Computed values

crystal & case & functional & remark & result \\
\hline
OH-terminated amorphous HfO$_{2}$ (6.7 OH nm⁻²) & reaction O-[C6H12BO2]* + Hf(NMe2)4 → O-Hf(NMe2)3* + [C6H12BO2]NMe2 (Hf(NMe2)4 = tetrakis(dimethylamido)hafnium) at a full inhibitor layer of pinacolborane (bound by HBpin + H* → BC6H12O2* + H2; 3.3 per nm²), 1.19 nm² cell & ωB97M-V//r2SCAN+rVV10 & not checked against measurements; from a constrained structure, not a true saddle; one patch of a glass that a learned potential made & transition-state level, with the zero of energy at the separated reactants 5.41 eV; activation energy from the adsorbed state 6.17 eV \\
TiN(100) (clean surface) & reaction InMe3 → C3H8In* + H* (by C-H scission, on the surface's metal atoms; InMe3 = trimethylindium) at a full inhibitor layer of butanethiol (bound by BuSH → C4H9S* + ½ H2; 5.6 per nm²), less one molecule per cell,, 1.78 nm² cell & r2SCAN+rVV10 & not checked against measurements; from a constrained structure, not a true saddle; the reference layer relaxed to a lower form & transition-state level, with the zero of energy at the separated reactants 2.06 eV; TS energy on the inhibited surface relative to that on the uninhibited surface, each at its best site 1.73 eV \\
bare Ru(0001) surface & reaction Ru(tmm)(CO)3 → Ru(tmm)(CO)2* + CO* (Ru(tmm)(CO)3 = tricarbonyl(trimethylenemethane)ruthenium) at a full inhibitor layer of acetone (bound by acetone → C3H5O* + ½ H2; 4.4 per nm²), less one molecule per cell,, 1.57 nm² cell & r2SCAN+rVV10 & not checked against measurements; a lower path may exist; from a constrained structure, not a true saddle; the inhibitors move aside, over an unknown barrier; the top may be a constrained point on the way into the layer & transition-state level, with the zero of energy at the separated reactants -0.03 eV; TS energy on the inhibited surface relative to that on the uninhibited surface, each at its best site 3.91 eV \\
bare Cu(111) surface & reaction Si(NCO)4 → Si(NCO)3* + NCO* at a full inhibitor layer of butanethiol (bound by BuSH → C4H9S* + ½ H2; 6.1 per nm²), less one molecule per cell,, 1.48 nm² cell & optB88-vdW//r2SCAN+rVV10 & not checked against measurements; a higher saddle may lie on the way; from a constrained structure, not a true saddle & transition-state level, with the zero of energy at the separated reactants 2.11 eV; activation energy from the adsorbed state 3.06 eV; TS energy on the inhibited surface relative to that on the uninhibited surface, each at its best site 1.64 eV \\
a-Si$_{3}$N$_{4}$ surface bearing 4.3 NH$_{2}$ groups and 4.3 NH groups per nm² & reaction N-H* + HfCl4 → N-HfCl3* + HCl at a full inhibitor layer of phenol (bound by phenol → C6H5O* + H*; 1.7 per nm²), less one molecule per cell,, 1.16 nm² cell & rev-vdW-DF2//r2SCAN+rVV10 & not checked against measurements; its edge-sharing tetrahedra may be unusually reactive; one patch of a glass that a learned potential made; the slab has a lower form & transition-state level, with the zero of energy at the separated reactants -1.42 eV; activation energy from the adsorbed state 0.35 eV; TS energy on the inhibited surface relative to that on the uninhibited surface, each at its best site -0.35 eV; energy of the separated products relative to the separated reactants -0.63 eV \\
bare W(110) & reaction C4H9S* + H2O → BuSH + OH* at a full inhibitor layer of butanethiol (bound by BuSH → C4H9S* + ½ H2; 6.1 per nm²), 1.48 nm² cell & RPBE//r2SCAN+rVV10 & r2SCAN+rVV10 missed its lab check on layers' densities and losses & transition-state level, with the zero of energy at the separated reactants 1.41 eV; reaction energy with the products still adsorbed, referenced to the separated reactants 1.25 eV; energy of the separated products relative to the separated reactants -0.16 eV; by-product desorption energy -1.42 eV \\
OH-terminated amorphous Al$_{2}$O$_{3}$ (7.2 OH nm⁻²) & reaction [C6H5O3P]H* + MoCl5 → [C6H5O3P]MoCl4* + HCl at a full inhibitor layer of phenylphosphonic acid (bound by PhPO3H2 + OH* → PC6H6O3* + H2O; 3.6 per nm²), less one molecule per cell,, 1.11 nm² cell & rev-vdW-DF2//r2SCAN+rVV10 & not checked against measurements; an unconfirmed saddle; one patch of a glass that a learned potential made; the reference layer relaxed to a lower form; the slab has a lower form & transition-state level, with the zero of energy at the separated reactants 1.05 eV; activation energy from the adsorbed state 1.91 eV \\
OH-terminated amorphous SiO$_{2}$ (4.1 OH nm⁻²) & reaction O-[C3H9Si]* + Ir(MeCp)(chd) → O-Ir(chd)* + [C3H9Si]MeCp (Ir(MeCp)(chd) = (1,3-cyclohexadiene)(methylcyclopentadienyl)iridium) at a full inhibitor layer of (dimethylamino)trimethylsilane (bound by SiMe3(NMe2) + H* → SiC3H9* + C2H7N; 2.8 per nm²), 1.45 nm² cell & rev-vdW-DF2//r2SCAN+rVV10 & not checked against measurements; from a constrained structure, not a true saddle; one patch of a glass that a learned potential made; the slab has a lower form & transition-state level, with the zero of energy at the separated reactants 3.96 eV; activation energy from the adsorbed state 4.49 eV \\